First-principles data

Cu2CaBa2Si2 (R-3m)
functional: r2SCAN+rVV10
formation energy: -0.36 eV per atom

Hf2Y3N5 (R-3m)
functional: r2SCAN
formation energy: -1.97 eV per atom

Mg7PbAg16Ge8Se32 (P1)
functional: HSEsol
formation energy: -0.52 eV per atom

CoRb3Se3 (Cmce)
functional: r2SCAN+rVV10
formation energy: -1.00 eV per atom